crystal & symmetry & case & theory & remark & formation energy [eV] \\
\hline
CaIn₂PbCl₆ & R3, #146 & neutral Xe in an interstitial position, pure-element reservoirs, 30-atom supercell & OFR2 & doubtful: it includes the strain energy of another functional's geometry & 0.4 \\
SrIn8 & I4/mmm & neutral In vacancy (next to 11 In and 1 Sr), 27-atom cell, In-rich & DFT (LDA) & doubtful: it includes the strain energy of another functional's geometry & 0.5 \\
Pb₄S₃Se & R3̄m, #166 & neutral Pb monovacancy (next to 6 S), pure-element reservoirs, 32-atom supercell & DFT (PBEsol) & - & 2.3 \\
InB3P2As2 & Amm2 & neutral P-on-As antisite, 72-atom cell, from the pure elements & DFT (LDA) & doubtful: it includes the strain energy of another functional's geometry & -0.5 \\
Mg₂Pt₉Ga & P4/mmm, #123 & neutral Pt monovacancy (site 2 of 4), pure-element reservoirs, 24-atom supercell & DFT (PBEsol) & - & 1.6 \\
4H-GeC & P63mc & neutral Ge vacancy (site 2 of 2), 32-atom cell, Ge-rich & DFT (r2SCAN) & - & 6.3 \\
InAlSb₂ & Pm, #6 & neutral Al self-interstitial, pure-element reservoirs, 48-atom supercell & AM05 & doubtful: it includes the strain energy of another functional's geometry & 1.7 \\
K₃BiAs₆Se₁₂ & P3̄, #147 & neutral Se monovacancy (4-fold site), pure-element reservoirs, 44-atom supercell & SevenNet-l3i5 (machine-learned potential) & - & 0.9 \\
Sr2SnGe2 & P4/mbm & neutral Ge vacancy, 30-atom cell, from the pure elements & DFT (PBEsol) & - & 0.8 \\
Ba₃SnN & P6₃/mmc, #194 & neutral Sn monovacancy, pure-element reservoirs, 30-atom supercell & DFT (PBEsol) & - & 0.9 \\
In₂Ga₃Sb₅ & I4̄m2, #119 & neutral Ga monovacancy (site 2 of 2), pure-element reservoirs, 30-atom supercell & hybrid DFT (HSE06) & doubtful: it includes the strain energy of another functional's geometry & 3.1 \\
MgCdHg₂Se₄ & P3m1, #156 & neutral Mg monovacancy, pure-element reservoirs, 32-atom supercell & MS1 & doubtful: it includes the strain energy of another functional's geometry & 4.8 \\
Rb₂GeCl₄Br₂ & I4/mmm, #139 & neutral Ge monovacancy, pure-element reservoirs, 36-atom supercell & DFT (PBEsol) & - & 6.6 \\
PtCu₂Al & C2/m, #12 & neutral Cu-on-Al antisite, pure-element reservoirs, 36-atom supercell & hybrid DFT (HSE06) & doubtful: it includes the strain energy of another functional's geometry & 1.1 \\
SrVNiAs₂ & I4̄m2, #119 & neutral Ni monovacancy, pure-element reservoirs, 25-atom supercell & AM05 & doubtful: it includes the strain energy of another functional's geometry & 1.1 \\
SrYAgSe₃ & P2₁/m, #11 & neutral Y monovacancy, pure-element reservoirs, 24-atom supercell & r²SCAN+rVV10 & - & 8.5 \\
YSc₂Pt₉ & P4/mmm, #123 & neutral Pt monovacancy (site 3 of 4), pure-element reservoirs, 24-atom supercell & MACE-MPA-0 (machine-learned potential) & - & 2.0 \\
HfTiW14 & Cmmm & neutral W vacancy (site 3 of 6), 32-atom cell, from the pure elements & DFT (PBEsol) & - & 3.3 \\
Mg₃S₂Se & Cc, #9 & neutral Se-on-S antisite (site 2 of 2), pure-element reservoirs, 72-atom supercell & hybrid DFT (HSE06) & doubtful: it includes the strain energy of another functional's geometry & 0.3 \\
Ba₄PtO₆ & R3̄c, #167 & neutral O monovacancy, pure-element reservoirs, 44-atom supercell & r²SCAN+D3(BJ) & - & 3.1 \\
HfAlC₂ & P4/mmm, #123 & neutral C monovacancy (next to 4 Al and 2 Hf), pure-element reservoirs, 32-atom supercell & DFT (r2SCAN) & - & -3.2 \\
SiGe & R3, #146 & neutral Ge-on-Si antisite (next to 2 Ge and 2 Si), in the germanium-rich limit, using a cell of 32 atoms & DFT (LDA) & doubtful: it includes the strain energy of another functional's geometry & 0.2 \\
Sc10As3Se3 & P-62m & neutral Se vacancy, 32-atom cell, from the pure elements & DFT (LDA) & doubtful: it includes the strain energy of another functional's geometry & 4.8 \\
In₃Al₅PAs₇ & R3m, #160 & neutral As monovacancy (site 1 of 7), pure-element reservoirs, 48-atom supercell & DFT (PBEsol) & doubtful: it relaxed to a cell whose proportions differ from the given one's by over 8% & 3.8 \\